formula & symmetry & functional & result \\
\hline
Zr₆Co₂Zn & Immm, no. 71 & r²SCAN & avg. Bader charge (Zr) 0.91 e; avg. Bader charge (Co) -2.00 e; avg. Bader charge (Zn) -1.48 e \\
Sr2NiTeO6 & P21/c & r²SCAN+U & 3d-projected electron count per Ni site in the occupied bands 8.2; nickel 3d band centre (filled states only, valence band top at zero) -2.59 eV; 5s-projected electron count per Te site in the occupied bands 0.7; tellurium 5s band centre (filled states only, valence band top at zero) -9.28 eV; 5p-projected electron count per Te site in the occupied bands 1.2; tellurium 5p band centre (filled states only, valence band top at zero) -5.35 eV \\
VCrMn₂ & P4/mmm, no. 123 & r²SCAN & magnetization M 0.24 μB per atom \\
Cs₃Co₂F₉ & C2/c, no. 15 & r²SCAN+U & hole effective density of states (Nv) at 300 K 1.6e+21 cm^-3; separation of the two highest valence bands in the VBM spin channel 0.00 eV; depth of the opposite-spin valence-band top below the VBM 0.33 eV \\
C11H7Cl3N2O & P-1 & HSE & theoretical direct band gap 4.47 eV; theoretical band gap in the presence of spin-orbit coupling 4.31 eV \\
anti-ThCr2Si2-type Gd₂BiO₂ & - & r²SCAN & N_5d(E_F) of Gd in states/(eV·Gd atom) 0.056; N_4f(E_F) of Gd in states/(eV·Gd atom) 0.009; N_6s(E_F) of Bi in states/(eV·Bi atom) 0.014; N_6p(E_F) of Bi in states/(eV·Bi atom) 0.43; N_2p(E_F) of O in states/(eV·O atom) 0.010 \\
Mg2Ag5Sn & I4/mmm & r²SCAN & average Bader volume per Mg atom 6.3 Å³; average Bader volume per Ag atom 22.2 Å³; average Bader volume per Sn atom 24.0 Å³ \\
CaPd₂F₈ & C2/m, no. 12 & r²SCAN & V/N 14.2 Å^3/atom \\
K₂ReBr₆ & C2/m, no. 12 & r²SCAN+rVV10 & modulus of the Re atomic spin moment with SO coupling 1.92 μB \\
Nb₂W₃Mo₆ & C2/m, no. 12 & r²SCAN & imaginary part of the dielectric constant due to interband transitions at 0.5 eV 59; imaginary part of the dielectric constant due to interband transitions at 0.75 eV 36; imaginary part of the dielectric constant due to interband transitions at 1 eV 38; imaginary part of the dielectric constant due to interband transitions at 1.25 eV 34; imaginary part of the dielectric constant due to interband transitions at 1.5 eV 32; imaginary part of the dielectric constant due to interband transitions at 2 eV 28 \\
K₃Ba₂CeO₆ & C2/m, no. 12 & HSE & theoretical direct band gap 0.45 eV \\
Tl₂Zr(AsO₄)₂ & P3̄, no. 147 & r²SCAN & bulk-to-shear modulus ratio 3.92; longitudinal sound velocity v_L 3.14 km/s; transverse sound velocity 1.37 km/s; Debye-averaged speed of sound 1.55 km/s; Debye temperature θ_D 176 K; minimum lattice thermal conductivity 0.48 W m-1 K-1 \\
Na4HgP2 & R-3m & GW (G0W0@r²SCAN) & theoretical direct band gap 2.32 eV; Z factor at the valence band edge 0.73; quasi-particle pole strength at the conduction band bottom 0.78; theoretical band gap in the presence of spin-orbit coupling 2.06 eV; theoretical SOC-corrected minimum direct gap 2.30 eV \\
Cu₆GaO₈Br & Fm3̄m, no. 225 & r²SCAN & 3d-projected electron count per Cu site in the occupied bands 9.2; copper 3d band centre (filled states only, valence band top at zero) -2.99 eV; 4s-projected electron count per Ga site in the occupied bands 0.6; gallium 4s band centre (filled states only, valence band top at zero) -6.29 eV; 4p-projected electron count per Ga site in the occupied bands 0.7; gallium 4p band centre (filled states only, valence band top at zero) -4.78 eV \\
HgOsCl₆ & C2/c, no. 15 & r²SCAN+rVV10 & V/N 26.0 Å^3/atom \\
Na3LuAt6 & C2 & r²SCAN+rVV10 & ΔH_f -1.24 eV/atom \\
Bi₃Se₄Br & C2/m, no. 12 & r²SCAN+rVV10 & ΔH_f -0.51 eV/atom \\
Cs2Sc2USe6 & C2/m & r²SCAN+rVV10 & zz component of the Cs electric-field-gradient tensor in its principal axis system -13.0 ×10²¹ V/m²; EFG asymmetry (Cs) 0.03; magnitude of C_Q(Cs) 1.08 MHz; highest Cs NQR frequency 0.232 MHz; zz component of the Sc electric-field-gradient tensor in its principal axis system 0.197 ×10²¹ V/m²; EFG asymmetry (Sc) 0.14 \\
C₇H₁₇Br₂MnNO₄ & P2₁, no. 4 & HSE & theoretical direct band gap 5.12 eV \\
HoZn₅ & P6₃/mmc, no. 194 & r²SCAN & density of states at the Fermi level 0.25 per eV per atom \\
CrPaSiO₆ & P3̄1c, no. 163 & HSE & theoretical energy gap 3.88 eV \\
Mg2Mn3O8 & Pmn21 & r²SCAN+U & magnetization M 0.69 μB per atom \\
Sc2V4Si3C3 & C2/c & r²SCAN & N_3d(E_F) of Sc in states/(eV·Sc atom) 0.48; N_3d(E_F) of V in states/(eV·V atom) 1.30; N_3p(E_F) of Si in states/(eV·Si atom) 0.14; N_2p(E_F) of C in states/(eV·C atom) 0.079 \\
Ba3CoN2F & P4/mmm & r²SCAN & ΔH_f -1.27 eV/atom \\
Sr2Y2Ge2O & I4/mmm & r²SCAN & B_0 60 GPa \\
TlMnRuO₆ & P312, no. 149 & r²SCAN & conduction-band effective mass parallel to the ab plane 1.2 m_e; m_e*[001] 1.4 m_e \\
La3YS4 & C2/m & r²SCAN & B_0 87 GPa \\
GdLuSb2 & R-3m & r²SCAN+rVV10 & Fermi-level DOS including spin-orbit effects 0.13 per eV per atom \\
Bi₇Fe₃Ti₃O₂₁ & Cm, no. 8 & r²SCAN+U & NN Ti–O separation 1.75 angstrom; NN Fe–O separation 1.91 angstrom; NN Bi–O separation 2.15 angstrom \\
Ba₈PtAu₂Zn & P2/m, no. 10 & r²SCAN & magnetization M 0.02 μB per atom \\
Rb₂MgHf₂Se₆ & C2/m, no. 12 & r²SCAN+rVV10 & electron DOS effective mass 2.3 m_e; N_c at 300 K 9e+19 cm^-3; E_CB2 − E_CB1 0.18 eV; effective mass (holes) 0.66 m_e; m_dh* 1.8 m_e; hole effective density of states (Nv) at 300 K 5.9e+19 cm^-3 \\
CeRh₃B & Pm3̄m, no. 221 & r²SCAN & ε′(633 nm) 18; imaginary part of the relative permittivity at 633 nm 31 \\